Relaxed structures from a DFT study of the reaction WCl4* → WCl3* + Cl* (further dissociation; following WCl5 → WCl4* + Cl*; the grafted W is bonded to seven Cu of the surface) on bare Cu(111)

They can include metastable forms and reference structures, such as a clean host or a free molecule. Learned potentials proposed many of the starting structures, and made any amorphous part.

A slab (Cl5Cu64W, net moment 1.9 μB), relaxed in r2SCAN+rVV10 with the first 32 atoms held:
70
Lattice="10.07 0 0 -5.035 8.7209 0 0 0 22.5" pbc="T T F"
Cu 0 1.454 6
Cu 2.518 1.454 6
Cu 5.035 1.454 6
Cu 7.553 1.454 6
Cu -1.259 3.634 6
Cu 1.259 3.634 6
Cu 3.776 3.634 6
Cu 6.294 3.634 6
Cu -2.517 5.814 6
Cu 0 5.814 6
Cu 2.517 5.814 6
Cu 5.035 5.814 6
Cu -3.776 7.994 6
Cu -1.259 7.994 6
Cu 1.259 7.994 6
Cu 3.776 7.994 6
Cu 1.259 0.727 8.056
Cu 3.776 0.727 8.056
Cu 6.294 0.727 8.056
Cu 8.811 0.727 8.056
Cu 0 2.907 8.056
Cu 2.517 2.907 8.056
Cu 5.035 2.907 8.056
Cu 7.552 2.907 8.056
Cu -1.259 5.087 8.056
Cu 1.259 5.087 8.056
Cu 3.776 5.087 8.056
Cu 6.294 5.087 8.056
Cu -2.518 7.267 8.056
Cu 0 7.267 8.056
Cu 2.518 7.267 8.056
Cu 5.035 7.267 8.056
Cu 4.996 0.024 10.023
Cu 7.592 0.022 10.044
Cu 2.515 0.006 10.095
Cu 10.059 0.002 10.107
Cu 1.25 2.194 10.087
Cu 3.785 2.178 10.117
Cu 8.789 2.184 10.122
Cu -0.01 4.384 10.124
Cu 2.517 4.377 10.113
Cu 5.042 4.36 10.108
Cu 7.54 4.36 10.111
Cu 1.258 6.501 10.061
Cu 3.784 6.535 10.135
Cu 6.293 6.535 10.106
Cu 6.289 2.164 10.196
Cu -1.259 6.531 10.153
Cu 1.244 8.023 11.843
Cu 0.009 1.47 12.131
Cu 2.476 1.476 12.128
Cu -1.234 3.639 12.11
Cu 1.249 3.645 12.134
Cu 3.741 3.631 12.1
Cu -3.781 8.031 12.098
Cu -1.279 8.023 12.125
Cu 6.288 3.593 12.177
Cu -2.493 5.841 12.179
Cu 2.511 5.82 12.206
Cu 5.029 5.821 12.169
Cu 3.783 8.002 12.17
Cu 4.988 1.437 12.255
Cu 7.57 1.431 12.283
Cu 0.013 5.856 12.286
Cl 6.337 5.032 14.009
W 1.266 8.195 14.151
Cl 3.177 6.752 14.438
Cl 4.449 0.934 14.574
Cl 7.714 1.311 14.677
Cl -0.097 6.328 14.694

A slab (Cl5Cu64W, net moment 1.9 μB), relaxed in r2SCAN+rVV10 with the first 32 atoms held:
70
Lattice="10.07 0 0 -5.035 8.7209 0 0 0 22.5" pbc="T T F"
Cu 0 1.454 6
Cu 2.518 1.454 6
Cu 5.035 1.454 6
Cu 7.553 1.454 6
Cu -1.259 3.634 6
Cu 1.259 3.634 6
Cu 3.776 3.634 6
Cu 6.294 3.634 6
Cu -2.517 5.814 6
Cu 0 5.814 6
Cu 2.517 5.814 6
Cu 5.035 5.814 6
Cu -3.776 7.994 6
Cu -1.259 7.994 6
Cu 1.259 7.994 6
Cu 3.776 7.994 6
Cu 1.259 0.727 8.056
Cu 3.776 0.727 8.056
Cu 6.294 0.727 8.056
Cu 8.811 0.727 8.056
Cu 0 2.907 8.056
Cu 2.517 2.907 8.056
Cu 5.035 2.907 8.056
Cu 7.552 2.907 8.056
Cu -1.259 5.087 8.056
Cu 1.259 5.087 8.056
Cu 3.776 5.087 8.056
Cu 6.294 5.087 8.056
Cu -2.518 7.267 8.056
Cu 0 7.267 8.056
Cu 2.518 7.267 8.056
Cu 5.035 7.267 8.056
Cu 4.997 0.023 10.024
Cu 7.589 0.023 10.041
Cu 2.518 0.005 10.098
Cu 10.061 0.003 10.102
Cu 1.249 2.193 10.086
Cu 3.783 2.179 10.113
Cu 8.787 2.182 10.123
Cu -0.013 4.383 10.124
Cu 2.516 4.377 10.115
Cu 5.042 4.361 10.109
Cu 7.54 4.363 10.111
Cu 1.259 6.495 10.059
Cu 3.783 6.532 10.135
Cu 6.293 6.535 10.106
Cu 6.291 2.166 10.196
Cu -1.257 6.537 10.161
Cu 1.247 8.015 11.84
Cu 0.004 1.471 12.131
Cu 2.473 1.482 12.126
Cu -1.24 3.632 12.11
Cu 1.248 3.645 12.132
Cu 3.742 3.631 12.1
Cu -3.784 8.033 12.096
Cu -1.279 8.031 12.145
Cu 4.989 1.442 12.234
Cu 6.287 3.594 12.182
Cu -2.495 5.843 12.178
Cu 2.516 5.826 12.22
Cu 5.029 5.825 12.171
Cu 3.784 8.01 12.152
Cu 7.561 1.424 12.295
Cu 0.011 5.853 12.291
Cl 6.347 5.033 14.011
W 1.231 8.074 14.151
Cl 4.35 0.759 14.522
Cl 3.162 6.672 14.462
Cl 7.621 1.221 14.702
Cl -0.099 6.182 14.69

A slab (Cl5Cu64W, net moment 1.5 μB), relaxed in r2SCAN+rVV10 with the first 32 atoms held:
70
Lattice="10.07 0 0 -5.035 8.7209 0 0 0 22.5" pbc="T T F"
Cu 0 1.454 6
Cu 2.518 1.454 6
Cu 5.035 1.454 6
Cu 7.553 1.454 6
Cu -1.259 3.634 6
Cu 1.259 3.634 6
Cu 3.776 3.634 6
Cu 6.294 3.634 6
Cu -2.517 5.814 6
Cu 0 5.814 6
Cu 2.517 5.814 6
Cu 5.035 5.814 6
Cu -3.776 7.994 6
Cu -1.259 7.994 6
Cu 1.259 7.994 6
Cu 3.776 7.994 6
Cu 1.259 0.727 8.056
Cu 3.776 0.727 8.056
Cu 6.294 0.727 8.056
Cu 8.811 0.727 8.056
Cu 0 2.907 8.056
Cu 2.517 2.907 8.056
Cu 5.035 2.907 8.056
Cu 7.552 2.907 8.056
Cu -1.259 5.087 8.056
Cu 1.259 5.087 8.056
Cu 3.776 5.087 8.056
Cu 6.294 5.087 8.056
Cu -2.518 7.267 8.056
Cu 0 7.267 8.056
Cu 2.518 7.267 8.056
Cu 5.035 7.267 8.056
Cu -0.006 0.019 10.109
Cu 5.024 0.014 10.057
Cu 7.557 0.019 10.073
Cu 1.241 2.18 10.107
Cu 3.787 2.171 10.112
Cu 8.803 2.184 10.111
Cu -0.017 4.377 10.133
Cu 2.513 4.364 10.083
Cu 5.036 4.363 10.101
Cu 7.549 4.357 10.127
Cu -1.271 6.531 10.131
Cu 1.246 6.535 10.066
Cu 3.782 6.536 10.115
Cu 6.288 6.533 10.101
Cu -2.515 8.717 10.089
Cu 6.288 2.181 10.163
Cu 1.276 8 12.015
Cu 2.514 1.448 12.124
Cu 1.285 3.65 12.112
Cu 3.739 3.621 12.1
Cu -1.233 3.667 12.148
Cu 2.492 5.818 12.123
Cu -3.768 8.018 12.101
Cu -1.258 8.01 12.128
Cu 3.776 7.988 12.11
Cu 0.032 1.44 12.188
Cu 5.013 1.413 12.248
Cu 7.532 1.423 12.193
Cu 6.252 3.602 12.16
Cu -2.507 5.848 12.172
Cu 4.977 5.841 12.173
Cu 0.019 5.859 12.24
Cl -1.24 2.249 14.009
Cl 6.222 5.063 13.993
W 0.465 7.962 14.285
Cl -0.498 6.014 14.942
Cl 4.742 1.264 14.968
Cl 2.53 7.695 15.163

A slab (Cl5Cu64W, net moment 1.6 μB), relaxed in r2SCAN+rVV10 with the first 32 atoms held:
70
Lattice="10.07 0 0 -5.035 8.7209 0 0 0 22.5" pbc="T T F"
Cu 0 1.454 6
Cu 2.518 1.454 6
Cu 5.035 1.454 6
Cu 7.553 1.454 6
Cu -1.259 3.634 6
Cu 1.259 3.634 6
Cu 3.776 3.634 6
Cu 6.294 3.634 6
Cu -2.517 5.814 6
Cu 0 5.814 6
Cu 2.517 5.814 6
Cu 5.035 5.814 6
Cu -3.776 7.994 6
Cu -1.259 7.994 6
Cu 1.259 7.994 6
Cu 3.776 7.994 6
Cu 1.259 0.727 8.056
Cu 3.776 0.727 8.056
Cu 6.294 0.727 8.056
Cu 8.811 0.727 8.056
Cu 0 2.907 8.056
Cu 2.517 2.907 8.056
Cu 5.035 2.907 8.056
Cu 7.552 2.907 8.056
Cu -1.259 5.087 8.056
Cu 1.259 5.087 8.056
Cu 3.776 5.087 8.056
Cu 6.294 5.087 8.056
Cu -2.518 7.267 8.056
Cu 0 7.267 8.056
Cu 2.518 7.267 8.056
Cu 5.035 7.267 8.056
Cu -0.007 0.021 10.103
Cu 5.026 0.004 10.059
Cu 7.541 0.015 10.1
Cu 1.244 2.176 10.114
Cu 3.782 2.178 10.096
Cu 6.291 2.189 10.143
Cu 8.799 2.181 10.118
Cu -2.516 4.358 10.122
Cu -0.018 4.366 10.112
Cu 2.508 4.364 10.08
Cu 5.037 4.364 10.101
Cu -1.278 6.547 10.127
Cu 3.786 6.535 10.111
Cu 6.289 6.534 10.102
Cu 1.255 6.553 10.076
Cu -2.508 8.716 10.1
Cu 2.523 1.453 12.141
Cu 3.735 3.629 12.096
Cu 1.281 3.654 12.113
Cu 0.018 5.841 12.141
Cu 2.495 5.817 12.113
Cu -3.775 8.018 12.093
Cu 1.24 7.995 12.114
Cu 3.766 7.985 12.096
Cu 0.031 1.437 12.186
Cu 5.005 1.434 12.175
Cu 7.512 1.422 12.203
Cu 6.255 3.607 12.151
Cu -1.225 3.665 12.158
Cu -2.485 5.847 12.165
Cu 4.978 5.845 12.174
Cu -1.25 8.016 12.179
Cl -1.246 2.217 14.011
Cl 6.274 5.094 13.974
W 0.126 8.62 14.352
Cl 5.039 1.982 15.187
Cl 1.998 7.658 15.171
Cl -1.591 7.503 15.273

A slab (Cl5Cu64W, net moment 1.5 μB), relaxed in r2SCAN+rVV10 with the first 32 atoms held:
70
Lattice="10.07 0 0 -5.035 8.7209 0 0 0 22.5" pbc="T T F"
Cu 0 1.454 6
Cu 2.518 1.454 6
Cu 5.035 1.454 6
Cu 7.553 1.454 6
Cu -1.259 3.634 6
Cu 1.259 3.634 6
Cu 3.776 3.634 6
Cu 6.294 3.634 6
Cu -2.517 5.814 6
Cu 0 5.814 6
Cu 2.517 5.814 6
Cu 5.035 5.814 6
Cu -3.776 7.994 6
Cu -1.259 7.994 6
Cu 1.259 7.994 6
Cu 3.776 7.994 6
Cu 1.259 0.727 8.056
Cu 3.776 0.727 8.056
Cu 6.294 0.727 8.056
Cu 8.811 0.727 8.056
Cu 0 2.907 8.056
Cu 2.517 2.907 8.056
Cu 5.035 2.907 8.056
Cu 7.552 2.907 8.056
Cu -1.259 5.087 8.056
Cu 1.259 5.087 8.056
Cu 3.776 5.087 8.056
Cu 6.294 5.087 8.056
Cu -2.518 7.267 8.056
Cu 0 7.267 8.056
Cu 2.518 7.267 8.056
Cu 5.035 7.267 8.056
Cu 0 0.005 10.069
Cu 2.522 0.01 10.112
Cu 5.033 0 10.108
Cu 7.54 0.014 10.056
Cu 1.267 2.174 10.124
Cu 3.776 2.175 10.106
Cu 8.792 2.175 10.104
Cu -0.008 4.364 10.079
Cu 2.507 4.377 10.1
Cu 5.038 4.364 10.104
Cu 7.544 4.362 10.1
Cu 1.258 6.55 10.09
Cu 3.786 6.529 10.101
Cu 6.289 6.535 10.116
Cu -1.279 6.553 10.142
Cu 6.284 2.182 10.165
Cu -0.022 1.459 12.143
Cu -1.235 3.628 12.099
Cu 1.24 3.659 12.129
Cu 3.734 3.658 12.085
Cu 0.012 5.806 12.113
Cu -3.805 8.017 12.089
Cu 1.295 7.996 12.124
Cu 3.777 8.003 12.058
Cu 7.566 1.43 12.225
Cu 2.459 1.493 12.187
Cu 5.041 1.46 12.177
Cu 6.289 3.611 12.157
Cu -2.489 5.825 12.179
Cu 2.502 5.833 12.179
Cu 4.979 5.844 12.192
Cu -1.249 7.963 12.175
Cl 3.716 0.723 14.016
Cl 6.3 5.074 14.002
W 3.008 8.384 14.341
Cl 7.273 1.701 14.952
Cl 1.757 6.692 15.138
Cl 5.081 8.289 15.217

A slab (Cl5Cu64W, net moment 1.4 μB), relaxed in r2SCAN+rVV10 with the first 32 atoms held:
70
Lattice="10.07 0 0 -5.035 8.7209 0 0 0 22.5" pbc="T T F"
Cu 0 1.454 6
Cu 2.518 1.454 6
Cu 5.035 1.454 6
Cu 7.552 1.454 6
Cu -1.259 3.634 6
Cu 1.259 3.634 6
Cu 3.776 3.634 6
Cu 6.294 3.634 6
Cu -2.518 5.814 6
Cu 0 5.814 6
Cu 2.518 5.814 6
Cu 5.035 5.814 6
Cu -3.776 7.994 6
Cu -1.259 7.994 6
Cu 1.259 7.994 6
Cu 3.776 7.994 6
Cu 1.259 0.727 8.056
Cu 3.776 0.727 8.056
Cu 6.294 0.727 8.056
Cu 8.811 0.727 8.056
Cu 0 2.907 8.056
Cu 2.518 2.907 8.056
Cu 5.035 2.907 8.056
Cu 7.552 2.907 8.056
Cu -1.259 5.087 8.056
Cu 1.259 5.087 8.056
Cu 3.776 5.087 8.056
Cu 6.294 5.087 8.056
Cu -2.518 7.267 8.056
Cu 0 7.267 8.056
Cu 2.518 7.267 8.056
Cu 5.035 7.267 8.056
Cu 7.566 0.003 10.087
Cu 10.066 0.002 10.11
Cu 1.239 2.172 10.107
Cu 3.779 2.181 10.082
Cu 6.299 2.195 10.119
Cu 8.799 2.165 10.137
Cu -0.009 4.37 10.091
Cu 2.512 4.364 10.086
Cu 5.038 4.369 10.101
Cu 7.542 4.369 10.103
Cu -3.78 6.549 10.127
Cu 1.257 6.536 10.058
Cu 3.785 6.549 10.142
Cu -1.271 6.551 10.148
Cu -2.515 8.712 10.134
Cu -0.017 8.719 10.054
Cu 1.256 7.972 12.024
Cu 5.018 1.446 12.116
Cu 2.534 1.492 12.109
Cu -1.244 3.636 12.103
Cu 1.252 3.65 12.125
Cu 3.743 3.621 12.103
Cu 0.016 5.812 12.135
Cu 2.491 5.796 12.126
Cu -3.748 8.015 12.142
Cu 7.501 1.437 12.212
Cu -0.004 1.5 12.188
Cu 6.283 3.6 12.169
Cu -2.47 5.832 12.176
Cu 4.981 5.808 12.165
Cu 3.728 7.996 12.191
Cu -1.216 8.016 12.252
Cl 0.049 0.002 14.008
Cl 6.288 5.14 13.992
W 0.782 8.645 14.298
Cl -1.401 8.411 14.884
Cl 6.974 1.717 15.031
Cl 1.815 6.862 15.21
